VMnS₄ (#187) by DFT (LDA) → electronic density of states near the Fermi level (within about 0.2 eV) 0.728 states/eV per atom, near-EF spin polarization 35.51 %, maximum site-projected spin moment 1.233 μ_B
CoNiMo₂ (#156) by DFT (LDA) → electronic density of states near the Fermi level (within about 0.2 eV) 1.066 states/eV per atom, average electron speed at the Fermi level 2.919 10⁵ m/s, near-EF spin polarization -8.44 %, maximum site-projected spin moment 0.696 μ_B
TiSeTe (#186) by PBE+D3(BJ) (remark: doubtful) → electronic density of states near the Fermi level (within about 0.2 eV) 0.462 states/eV per atom
divanadium nitride (V₂N) (#164) by DFT-PBE → electronic density of states near the Fermi level (within about 0.2 eV) 0.552 states/eV per atom, average electron speed at the Fermi level 4.026 10⁵ m/s
HfVO4 (Cmmm) by BLYP → electronic density of states near the Fermi level (within about 0.2 eV) 0.445 states/eV per atom, near-EF spin polarization 100 %, maximum site-projected spin moment 1.040 μ_B
Hg2PbP2 (P-4m2), at 3 GPa by LAK → electronic density of states near the Fermi level (within about 0.2 eV) 0.383 states/eV per atom
In₂CaSi₂ (#99), (001) biaxial strain, ε = +3% by revTPSS → electronic density of states near the Fermi level (within about 0.2 eV) 0.208 states/eV per atom
CuNi₃Co₄ (#47) by r2SCAN+rVV10 → electronic density of states near the Fermi level (within about 0.2 eV) 0.685 states/eV per atom, near-EF spin polarization -59.90 %, maximum site-projected spin moment 1.946 μ_B
titanium aluminide (TiAl) (#187), (0001) biaxial strain, ε = -2% by DFT-PBEsol → electronic density of states near the Fermi level (within about 0.2 eV) 1.098 states/eV per atom, average electron speed at the Fermi level 3.182 10⁵ m/s, elastic strain energy 9.211 meV/atom, average in-plane stress (σxx + σyy)/2 (tensile > 0) -4.759 GPa
SnGe (#44), (100) biaxial strain, ε = +2.4% by DFT-PBEsol → electronic density of states near the Fermi level (within about 0.2 eV) 0.122 states/eV per atom, elastic strain energy 8.246 meV/atom, average in-plane stress (σxx + σyy)/2 (tensile > 0) 1.983 GPa
WNbO₅ (#107) by DFT (LDA) → electronic density of states near the Fermi level (within about 0.2 eV) 0.274 states/eV per atom
TiPtS2Se2 (C2/m), on the lattice of SnPtS2Se2 by vdW-DF-C09 → electronic density of states near the Fermi level (within about 0.2 eV) 0.329 states/eV per atom
Ti4MoN5 (R-3m), -3% uniaxial strain along [0001] by DFT-PBEsol → electronic density of states near the Fermi level (within about 0.2 eV) 0.435 states/eV per atom, elastic strain energy 9.816 meV/atom, σ (uniaxial, tension positive) -10.80 GPa
SnTaS₄, 2D sheet, -1.2% equibiaxial in-plane strain by DFT (LDA) → electronic density of states near the Fermi level (within about 0.2 eV) 0.386 states/eV per atom, average in-plane stress σ2D (+ tensile, − compressive) -1.159 N/m
Pt3NiGeSi3 (Pm), at 2.5 GPa by DFT-PBEsol → electronic density of states near the Fermi level (within about 0.2 eV) 0.274 states/eV per atom
In₃NSb₂ (#71), at 3 gigapascals by DFT (LDA) → electronic density of states near the Fermi level (within about 0.2 eV) 0.310 states/eV per atom
CuCo (#187), (101̄0) biaxial strain, ε = +1.6% by WC → electronic density of states near the Fermi level (within about 0.2 eV) 1.014 states/eV per atom, average electron speed at the Fermi level 3.232 10⁵ m/s, near-EF spin polarization -65.65 %, maximum site-projected spin moment 1.662 μ_B
tantalum phosphide (TaP) (#187) by DFT (LDA) → electronic density of states near the Fermi level (within about 0.2 eV) 0.156 states/eV per atom, average electron speed at the Fermi level 3.690 10⁵ m/s
AgCo2Ni (P4mm) by revTPSS → electronic density of states near the Fermi level (within about 0.2 eV) 0.942 states/eV per atom, average electron speed at the Fermi level 3.087 10⁵ m/s, near-EF spin polarization -65.49 %, maximum site-projected spin moment 1.770 μ_B
NiCoIrMo (#47), cell parameters taken from NbIrCoNi by DFT-PBEsol → electronic density of states near the Fermi level (within about 0.2 eV) 1.145 states/eV per atom, average electron speed at the Fermi level 2.283 10⁵ m/s, maximum site-projected spin moment 0.000 μ_B
Al₂CoRu (#123), shear strain of +4.5% between the [110] and [001] directions by LAK → electronic density of states near the Fermi level (within about 0.2 eV) 0.428 states/eV per atom, average electron speed at the Fermi level 5.004 10⁵ m/s, elastic strain energy 10.96 meV/atom, shear component of the stress tensor 6.147 GPa
PtSnHfSe₆ (#156), cell parameters taken from HfTiPtSe₆ by DFT-PBE → electronic density of states near the Fermi level (within about 0.2 eV) 0.128 states/eV per atom
AlSc₂P₃ (#187), at 7.5 gigapascals by r2SCAN+rVV10 → electronic density of states near the Fermi level (within about 0.2 eV) 0.160 states/eV per atom
TiHfGe₂ (#166) by DFT-PBEsol → electronic density of states near the Fermi level (within about 0.2 eV) 0.275 states/eV per atom, average electron speed at the Fermi level 3.978 10⁵ m/s
Ti₃Se₄Te₂, 2D sheet by RPBE+SOC → electronic density of states near the Fermi level (within about 0.2 eV) 0.394 states/eV per atom
Cd₂Ni₃Mn₃C₂ (#99) by DFT-PBE → electronic density of states near the Fermi level (within about 0.2 eV) 0.806 states/eV per atom, near-EF spin polarization -20.32 %, maximum site-projected spin moment 2.256 μ_B
titanium carbide (TiC) (#194) by DFT-PBE → electronic density of states near the Fermi level (within about 0.2 eV) 0.127 states/eV per atom, energy relative to the rock-salt phase 246.6 meV/atom
InGd (#221) by DFT-PBEsol (remark: doubtful) → electronic density of states near the Fermi level (within about 0.2 eV) 0.738 states/eV per atom, near-EF spin polarization -42.71 %
TiSSe (#156) by r2SCAN+rVV10 → electronic density of states near the Fermi level (within about 0.2 eV) 0.185 states/eV per atom, average electron speed at the Fermi level 3.576 10⁵ m/s
NiCo₂Cu (#25), shear strain of +2.25% between the [100] and [001] directions by DFT-PBEsol → electronic density of states near the Fermi level (within about 0.2 eV) 1.095 states/eV per atom, average electron speed at the Fermi level 2.525 10⁵ m/s, near-EF spin polarization -70.96 %, maximum site-projected spin moment 1.675 μ_B
TiMoN₂ (#123), cell parameters taken from ZrTiN₂ by WC → electronic density of states near the Fermi level (within about 0.2 eV) 0.706 states/eV per atom, average electron speed at the Fermi level 4.756 10⁵ m/s
CrMnY₂O₆ (#187) by DFT-PBEsol → electronic density of states near the Fermi level (within about 0.2 eV) 0.251 states/eV per atom, near-EF spin polarization 96.99 %, maximum site-projected spin moment 3.063 μ_B